Calculated properties

| crystal | symmetry | method | net spin moment [Bohr magnetons per atom] |
|---|---|---|---|
| cubic MgPdF₆ | Pn3̄ | LDA | 0.00 |